First-principles data

r2SCAN+rVV10 predicts that AsCs5P4S12 (P4_2/m, no. 84) has an electric field gradient (EFG) Vzz at arsenic nuclei of 2.76 ×10²¹ V/m², an EFG asymmetry (As) of 0.68, an As NQCC (absolute value) of 20.7 MHz and a highest As NQR frequency of 11.1 MHz.

r2SCAN+rVV10 gives C7H11N3O2S (P-1) an electric field gradient (EFG) Vzz at sulfur nuclei of -23.5 ×10²¹ V/m², an EFG asymmetry (S) of 0.79, a S NQCC (absolute value) of 39.5 MHz and a highest S NQR frequency of 21.7 MHz.

DFT-r2SCAN gives BaSm2Ti3O10 (Cmcm) an electric field gradient (EFG) Vzz at barium nuclei of -17.5 ×10²¹ V/m², an EFG asymmetry (Ba) of 0.21, a Ba NQCC (absolute value) of 99.6 MHz and a highest Ba NQR frequency of 50.2 MHz.

DFT-r2SCAN gives SrYAuSe2S (Cmcm) an electric field gradient (EFG) Vzz at selenium nuclei of 18.4 ×10²¹ V/m², an EFG asymmetry (Se) of 0.04, an electric field gradient (EFG) Vzz at sulfur nuclei of -6.10 ×10²¹ V/m², an EFG asymmetry (S) of 0.72, a S NQCC (absolute value) of 10.2 MHz and a highest S NQR frequency of 5.55 MHz.

DFT-r2SCAN gives Ga2MgPd2Sr (P-3m1, no. 164) an electric field gradient (EFG) Vzz at gallium nuclei of 5.02 ×10²¹ V/m², an EFG asymmetry (Ga) of 0.00, a Ga NQCC (absolute value) of 20.8 MHz and a highest Ga NQR frequency of 10.4 MHz.

r2SCAN+rVV10 predicts that AcKSr2Te4 (P2/m, no. 10) has an electric field gradient (EFG) Vzz at potassium nuclei of -0.20 ×10²¹ V/m², an EFG asymmetry (K) of 0.93, a K NQCC (absolute value) of 0.296 MHz, a highest K NQR frequency of 0.168 MHz, an electric field gradient (EFG) Vzz at actinium nuclei of -9.89 ×10²¹ V/m² and an EFG asymmetry (Ac) of 0.09.

DFT-r2SCAN gives Ni3PdSi4Y2 (P-4m2, no. 115) an electric field gradient (EFG) Vzz at yttrium nuclei of 2.64 ×10²¹ V/m², an EFG asymmetry (Y) of 0.01, an electric field gradient (EFG) Vzz at palladium nuclei of -0.60 ×10²¹ V/m², an EFG asymmetry (Pd) of 0.00, a Pd NQCC (absolute value) of 9.60 MHz and a highest Pd NQR frequency of 2.88 MHz.

DFT-r2SCAN predicts that Co2CuGe (I4/mmm, no. 139) has an electric field gradient (EFG) Vzz at cobalt nuclei of 1.69 ×10²¹ V/m², an EFG asymmetry (Co) of 0.00, a Co NQCC (absolute value) of 17.1 MHz, a highest Co NQR frequency of 3.67 MHz, an electric field gradient (EFG) Vzz at copper nuclei of -0.53 ×10²¹ V/m² and an EFG asymmetry (Cu) of 0.00.

DFT-r2SCAN gives Pt3Si (P4/mbm, no. 127) an electric field gradient (EFG) Vzz at silicon nuclei of 4.77 ×10²¹ V/m² and an EFG asymmetry (Si) of 0.48.

r2SCAN+rVV10 predicts that BiLa3N (P6_3/mmc, no. 194) has an electric field gradient (EFG) Vzz at lanthanum nuclei of 11.3 ×10²¹ V/m², an EFG asymmetry (La) of 0.43, a La NQCC (absolute value) of 56.3 MHz, a highest La NQR frequency of 11.8 MHz, an electric field gradient (EFG) Vzz at bismuth nuclei of -1.59 ×10²¹ V/m² and an EFG asymmetry (Bi) of 0.00.

DFT-r2SCAN gives TbRhSn (P-62m) an electric field gradient (EFG) Vzz at tin nuclei of -7.08 ×10²¹ V/m² and an EFG asymmetry (Sn) of 0.23.

DFT-r2SCAN predicts that FeMn4Zr5 (P4/mmm, no. 123) has an electric field gradient (EFG) Vzz at iron nuclei of 0.35 ×10²¹ V/m² and an EFG asymmetry (Fe) of 0.00.

DFT-r2SCAN predicts that GaMg14Si (Amm2, no. 38) has an electric field gradient (EFG) Vzz at gallium nuclei of 5.67 ×10²¹ V/m², an EFG asymmetry (Ga) of 0.29, a Ga NQCC (absolute value) of 23.5 MHz, a highest Ga NQR frequency of 11.9 MHz, an electric field gradient (EFG) Vzz at silicon nuclei of 0.95 ×10²¹ V/m² and an EFG asymmetry (Si) of 0.01.

DFT-r2SCAN gives Ba2Cu6GaAl (R-3m) an electric field gradient (EFG) Vzz at aluminum nuclei of 2.65 ×10²¹ V/m², an EFG asymmetry (Al) of 0.00, an Al NQCC (absolute value) of 9.38 MHz and a highest Al NQR frequency of 2.81 MHz.

r2SCAN+U predicts that K2FeF5·H2O (C2/c, no. 15) has an electric field gradient (EFG) Vzz at potassium nuclei of -1.42 ×10²¹ V/m², an EFG asymmetry (K) of 0.73, a K NQCC (absolute value) of 2.07 MHz, a highest K NQR frequency of 1.12 MHz, an electric field gradient (EFG) Vzz at iron nuclei of -2.44 ×10²¹ V/m² and an EFG asymmetry (Fe) of 0.40.

DFT-r2SCAN gives As4Ni2Pd2Ti2Zr (Pm, no. 6) an electric field gradient (EFG) Vzz at zirconium nuclei of -2.24 ×10²¹ V/m², an EFG asymmetry (Zr) of 0.10, a Zr NQCC (absolute value) of 9.55 MHz and a highest Zr NQR frequency of 2.86 MHz.